Calculated properties

* the aqueous oxidation of the Si-Si bond of SiF3-SiH2SiH3 (a cluster model of silicon) by peracetic acid, 3 further explicit waters, etchant at 1 mol/L, multistep oxidation: PBE0-D3(BJ)/SMD//B3LYP-D4 (remark: this method missed its lab check; the change with temperature is unreliable) per-bond log10 TST rate (rate in s⁻¹) for 1 M etchant at T = 80 °C 6.1
* cubic Sc$_2$O$_3$ (Ia$\bar{3}$, no. 206), pair made of Zr replacing Sc and Mg replacing Sc (ZrSc–MgSc), lowest-energy configuration for each charge state: r2SCAN (remark: not checked against measurements) relaxation volume ΔV$_{rel}$ of the 0 charge state 0.1 Å³, lowest (most negative or least positive) strain derivative of the formation energy among defect orientations, (001) biaxial tension, q = 0 -2 meV/%, maximum dE_f/dε over defect orientations for biaxial tensile strain in the (001) plane, charge state 0 0 meV/%, minimum ∂E$_{form}$/∂ε over orientations, uniaxial tension along [110] with lateral relaxation, charge state 0 -6 meV/%, strain derivative of the defect formation energy for uniaxial stress along [110] (tensile strain positive), charge state 0, maximum over defect orientations 3 meV/%
* Ge (Fd$\bar{3}$m, no. 227), ordered alloy with Mg on 1 of 16 Ge sites, modeled as electrically neutral Ge$_{15}$Mg in a F$\bar{4}$3m cell: r2SCAN (remark: good to about 1 Å³) solute-induced change in volume ΔV per atom of magnesium, referenced to the pure matrix 9.9 Å³
* a-In-Ga-O (cation ratio In:Ga = 3:1), In atom (bonded to 5 O at 2.11 to 2.19 Å), pristine, quenched model 6: HSE06 on r2SCAN geometries (remark: such values missed their lab check, which had only other elements; a learned potential made the glass) ¹¹⁵In NQCC (C_Q) 269 MHz
* cluster of 2 ruthenium atoms on a silanized, (101)-oriented α-cristobalite SiO$_2$ substrate with 2.4 trimethylsilyloxy and 2.4 OH groups per square nanometre, unreacted on the surface: r2SCAN+rVV10 (remark: this method missed its lab check; may include a change of the surface itself; an atom lies within the surface; rests on an intact structure that is metastable against reacting with the surface; the flat form isn't level) energy difference between heaped or upright and flat-lying structures (former minus latter) 0.19 eV
* fluorine diffusion along the CSL heterointerface of Mo(110) and Ti-terminated TiN(111), 14:13 coincidence cell, rotation angle 0.8°, TiN strained by 0.2% and -2.7%: RPBE (remark: the same calculation in r2SCAN missed its lab check; an idealized interface) migration activation energy E$_m$ of the F interstitial along [$\bar{1}$11] 1.20 eV, migration activation energy E$_m$ of the F interstitial along [1$\bar{1}$2] 1.20 eV
* SiH$_4$* → SiH$_3$* + H* on Cl-precovered, Si-terminated NbSi$_2$(10$\bar{1}$2) (9.1 Cl/nm²), supercell area of 1.53 nm²: rev-vdW-DF2 (remark: this method missed its lab check on clean surfaces' barriers; the layer has a lower arrangement that the search missed; the surface itself rearranges; the layer rearranges into a higher form than its reference, and a lower one may exist; the search may have missed a lower arrangement of the layer; may include a further rebuilding of the surface; the barrier may be far too high, as the top wasn't joined to the reactant; any barrier to entering the layer is left out; no saddle, as the path falls straight to the products) barrier along the proposed path, relative to the gas-phase reactant 0.17 eV
* MgO (Fm$\bar{3}$m, no. 225), As replacing O (AsO): DD-RSH-CAM (remark: an unsure finite-size correction; the carriers may be the host's own; a charge may not be stable; the host's gap may be too wide; this method missed its lab check) E(+5/+7) - E$_{VBM}$ 0.77 eV, E$_{CBM}$ - E(+5/+7) 7.76 eV
* V_Ga near the Al$_2$O$_3$/In$_{0.5}$Ga$_{0.5}$As(001) interface with As termination, 5.4 Å beneath the top (001) surface of In$_{0.5}$Ga$_{0.5}$As, As-terminated, in contact with Al$_2$O$_3$, interface 1: TASK (remark: one site in one model; one charge is only metastable; the defect moves or rebonds away from this site; the same calculation in HSE06 missed its lab check) thermodynamic charge transition level ε(+3/+2) referenced to the In$_{0.5}$Ga$_{0.5}$As valence band maximum -0.06 eV, thermodynamic charge transition level ε(+3/+1) referenced to the In$_{0.5}$Ga$_{0.5}$As valence band maximum -0.28 eV, thermodynamic charge transition level ε(+2/+1) referenced to the In$_{0.5}$Ga$_{0.5}$As valence band maximum -0.51 eV
* a-In-Zn-O (cation ratio In:Zn = 2:1), In atom (bonded to 5 O; to 6 O without the defect; 3.60 Å from the defect) at interstitial H (charge -1; as a hydroxyl; nearest metals In at 2.4 Å, In at 2.7 Å, In at 2.7 Å, In at 2.8 Å and Zn at 2.8 Å): r2SCAN (remark: not checked against measurements; a learned potential made the glass; the structure isn't a minimum in HSE06; it may ionize in a larger cell; metals trap two of the electrons, and in HSE06 such forms are almost never as stable as charge +1; without the cell's charged background, about 0.2 eV higher per unit of positive charge; with the core hole its sign may differ) In 1s BE shift (initial state only) vs. mean In BE of the defect-free film 0.05 eV, In 1s BE shift (initial state only, same atom, defective minus pristine) 0.43 eV
* Ge dangling bond (backed by two Si and one Ge) with added NH2 near the interface of SiO2 on relaxed Si0.25Ge0.75(001), at a depth of 1.4 Å in the Si$_{0.25}$Ge$_{0.75}$ from interface 1: r2SCAN (remark: one site in one model; the passivant also bonds to other atoms; its depth differs with its charge; this method missed its lab check) d(N-H), q = 0 1.018 Å, harmonic-approximation N-H stretch wavenumber ν̃ at q = 0 3420 cm-1, anharmonic ν̃(N–H) stretch, charge state 0 3230 cm-1, harmonic N–D stretching frequency, charge state 0 2499 cm-1, anharmonic ν(N-D), q = 0 2398 cm-1
* a-Ga-Zn-O (cation ratio Ga:Zn = 2:1), Zn atom (bonded to 4 O; 3.88 Å from the defect) at an O vacancy (charge 0; the missing O was bonded to 3 Ga; nearest metals Ga at 1.6 Å, Ga at 1.7 Å, Zn at 3.4 Å, Zn at 3.4 Å and Ga at 3.5 Å): HSE06 on r2SCAN geometries (remark: such values missed their lab check; a learned potential made the glass; includes a lasting rearrangement of the glass) C_Q(⁶⁷Zn) 20.2 MHz
* NH2NH adsorbed on Rh(211) precovered with 2.8 CH2CHCH2 per nm², 1.07 nm² cell: r2SCAN+rVV10//rev-vdW-DF2 (remark: the same calculation in rev-vdW-DF2 missed its lab check on clean surfaces; the layer rearranges into a higher form than its reference, and a lower one may exist; the slab's lower magnetic state isn't used) formation energy referenced to gas-phase NH$_3$ and H$_2$ 0.82 eV, change in adsorption energy relative to the clean surface (positive = weaker binding) 0.53 eV
* C_O near the a-HfO$_2$/a-InGaZn$_4$O$_7$ interface, within non-crystalline InGaZn$_4$O$_7$, 6.2 Å from interface no. 1: HSE06 (remark: one site in one model; one charge is only metastable; includes a wider rearrangement of the stack; an unsure charge correction; this method missed its lab check) +6/+5 trap level above the valence band edge of amorphous InGaZn$_4$O$_7$ 4.86 eV
* a 6-atom Ni cluster on bare TiC(100), lowest form found, unreacted with the surface: r2SCAN+rVV10 (remark: this method missed its lab check; the program warned about an electronic state) dissociation energy for loss of one atom as an isolated adatom 0.85 eV
* hydrogen-passivated silicon (110) surface, reaction H* + H* → H2(g) (recombinative desorption) at two top atoms that face each other across a trough (Si-H and Ge-H), 1.25 nm² supercell: HSE06-D3(BJ)//r2SCAN+rVV10 (remark: r2SCAN+rVV10 missed its lab check on barriers) E$_a$ 2.10 eV, activation energy of the reverse reaction starting from the adsorbed products 0.09 eV
* a-InGaZnO$_4$, reaction In-O + HF → In-F + H-O of one molecule with one In-O bond, lowest value found among bonds of this type: r2SCAN+rVV10 (remark: this method missed its lab check on reaction energies; a learned potential made the glass; the search is unsure in glasses with a metal; the attacked bond doesn't fully break) reaction energy relative to the gas-phase molecule and the pristine glass (negative = exothermic) -1.34 eV
* fluorinated ($\bar{1}$11) surface of monoclinic HfO$_2$ with 18.3 F atoms per nm², reaction Hf(C2H5)3* + F* → Hf vacancy + HfF(C2H5)3(g) at a top Hf atom (originally bonded to 6 F; already out on the surface, 6.3 Å from its lattice site), rebuilt surface structure, A$_{cell}$ = 1.31 nm²: ωB97M-V//r2SCAN+rVV10 (remark: not checked against measurements; the surface has many rebuilt forms, and lower ones may exist; the surface is metastable, as it has a lower form) desorption energy (E$_{des}$) of the etch product 2.62 eV
* alpha-Al2O3 (R-3c), Ga on Al's site next to a vacancy of O, charge +1, spin 1/2, about C1 symmetry, nucleus: O with 4 Al at 1.88 to 1.96 Å, 3.13 Å from the atom with the most spin: HSE06 (remark: this charge is never the stable one) ¹⁷O hyperfine coupling (A$_{xx}$ + A$_{yy}$ + A$_{zz}$)/3 -19.1 MHz, electron–nuclear dipolar coupling constant T for ¹⁷O (A∥ = A$_{iso}$ + 2T) -4.37 MHz, ¹⁷O nuclear quadrupole coupling e²Qq/h 2.70 MHz, electric field gradient asymmetry parameter 0.35, integrated spin magnetization in the atom's Voronoi volume 0.035 electrons, N$_s$↑ − N$_s$↓ in the atom's PAW sphere 0.002 electrons
* a free-standing (001) film of 6 cation layers cut from monoclinic (P21/c) HfO2, 2×1 cell, bare, doped with 2 Nd for Hf and 1 O vacancy per 53 Å² cell, dopants in the second cation layer: LDA on r2SCAN+rVV10 geometries (remark: the same calculation in r2SCAN+rVV10 missed its lab check; the doped film is only metastable with the dopants in the middle) segregation energy relative to the film midplane, with E$_{seg}$ < 0 meaning segregation is favourable -0.350 eV per Nd
* GaN(10$\bar{1}$0) with one OH on each top Ga and one H on each top N, recoil ejection of NH from the surface, NH recoiling as a unit along the outward normal, bound to the surface by 3 N–Ga bonds, its N initially 2.22 Å below the uppermost atom, 0.99 nm² supercell at 0 K: r2SCAN molecular dynamics (remark: not checked against measurements; the threshold for a recoil of one of its atoms alone could be quite different) threshold recoil energy 8.20 eV, E$_{th}$(recoil)/E$_{removal}$(frozen atoms) 1.25
* single interstitial Sb atom in a-Ir$_{45}$Ta$_{55}$, largest interstitial voids as initial sites, relaxed, arithmetic mean over sites: r2SCAN (remark: this method missed its lab check; a learned potential made the glass; single hops understate the barrier to diffusion) lowest single-hop migration barrier 1.62 eV
* a-In–Ga–Zn–O with cation ratio In:Ga:Zn = 3:1:1, In atom (bonded to 5 O; to 6 O without the defect; 2.01 Å from the defect) at an O vacancy (charge 0; the missing O was bonded to 3 In; nearest metals In at 1.7 Å, In at 1.9 Å, In at 2.0 Å, In at 3.6 Å and Zn at 3.7 Å): LAK on r2SCAN geometries (remark: such values missed their lab check, which had only other elements; a learned potential made the glass) ¹¹⁵In NQCC (C_Q) 185 MHz
* corundum-type Ga$_2$O$_3$, Mn replacing Ga (MnGa), q = +1, spin state 2S = 3: r2SCAN distance between Mn and its 3 nearest O neighbours 1.89 Å, Mn–O bond-stretching force constant (3 nearest O neighbours) 7.5 eV/Å², distance from Mn to each of its 4th through 6th closest O neighbors 1.96 Å, k$_{stretch}$(Mn–O) for the 4th–6th nearest O 4.7 eV/Å²
* SnO$_2$ (tetragonal, P42/mnm) with 4.17% V occupancy of the Sn site (1.1×10²¹ cm⁻³), periodic neutral impurities, r2SCAN lattice of the undoped host, spin-orbit coupling neglected: r2SCAN (remark: not checked against measurements) centre energy of the second-lowest minority-spin V d band in the conduction band relative to E$_v$ 3.71 eV, band bottom of the second-lowest minority spin V d resonance in the conduction band relative to E$_V$ 3.52 eV, highest energy of the second-lowest minority-spin vanadium d level in the conduction band above the valence-band top 4.03 eV, occupancy of the second-lowest spin-minority V d band inside the conduction band 0.0 %, V weight of the second-lowest minority-spin V d state in the conduction band 71 %
* a-Ga-Zn-O (cation ratio Ga:Zn = 1:2), O atom (of a hydroxyl; neighbours Ga at 1.87 Å (which has 4 O), Zn at 2.08 Å (4 O), Zn at 2.20 Å (4 O); H at 0.974 Å; 0.97 Å from the defect) at interstitial H (charge +1; as a hydroxyl; nearest metals Zn at 2.5 Å, Ga at 2.5 Å, Zn at 2.6 Å, Zn at 2.9 Å and Zn at 3.1 Å): HSE06 on r2SCAN geometries (remark: such values missed their lab check; a learned potential made the glass) nuclear quadrupole coupling constant C_Q of ¹⁷O -6.49 MHz, quadrupolar asymmetry parameter η$_Q$ 0.34
* clean GaP(110) slab, reaction Be (adatom) + Ga (top layer) → Be (top layer) + Ga (adatom) (incorporation of an adatom), cell area 1.25 nm²: r2SCAN+rVV10 (remark: charges from the smooth valence density) Bader charge of the Be atom (as an adatom) 1.43 e, Bader charge of the Be atom (in the top layer) 1.58 e
* a-GeS$_2$, reaction Ge-S + H2 → Ge-H + H-S of one molecule with one Ge-S bond, attack at the Ge of one GeS3 unit, 2.14 Å bond picked for low final-state energy, leaving S shared by 2 Ge with a bridging angle of 104°: r2SCAN+rVV10 (remark: a learned potential made the glass) ΔZPE of the pre-reaction complex (vs. free molecule + bare glass) 0.02 eV
* gaseous CuO2, name: copper dioxide: binary-encounter-Bethe (BEB) theory on G0W0 levels//ωB97X-D3(BJ) (remark: not checked against measurements; a ground state's spin is unsure) total electron ionization cross section at 100 eV 6.37 Å², total electron ionization cross section at 200 eV 5.97 Å², total electron ionization cross section at 500 eV 4.15 Å², total electron ionization cross section at 1000 eV 2.73 Å²
* w-AlN, pair made of Y replacing Al and Si replacing Al (YAl–SiAl), q = +1: r2SCAN N Bader charge (one atom, 1.2 Å from the defect center) -2.28 e, N Bader charge (one atom, 2.3 Å from the defect center) -2.38 e, N Bader charge (one atom, 2.4 Å from the defect center) -2.38 e, average Bader charge of 2 N atoms 2.7 Å from the defect center -2.28 e, N Bader charge (one atom, 3.2 Å from the defect center) -2.38 e, N Bader charge (one atom, 3.3 Å from the defect center) -2.39 e
* reaction TaCp(NH)* → Ta(NH)* + (Cp)* on N-terminated ε-TaN(10-11): rev-vdW-DF2 (remark: the saddle has no imaginary mode on a rigid slab; a much lower path may exist) length of the breaking Ta-C bond in the transition state 3.51 Å, Bader charge on the adsorbate in the transition state (net) -1.26 e, zero-point energy correction to the forward activation energy -0.07 eV
* amorphous In-Ga-Zn oxide (In:Ga:Zn = 1:3:6), Ga atom (bonded to 4 O; 3.32 Å from the defect) at an O vacancy holding one H (charge -1; as H on metal; the missing O was bonded to 1 Ga and 3 Zn; nearest metals Zn at 1.5 Å, Ga at 1.7 Å, Zn at 2.0 Å, Zn at 2.3 Å and Ga at 3.4 Å): r2SCAN (remark: not checked against measurements; a learned potential made the glass; metals trap two of the electrons, and in HSE06 such forms are almost never as stable as charge +1; without the cell's charged background, about 0.2 eV higher per unit of positive charge; with the core hole its sign may differ) Ga 1s BE shift (initial state only) vs. mean Ga BE of the defect-free film -0.25 eV, Ga 1s BE shift (initial state only, same atom, defective minus pristine) -0.05 eV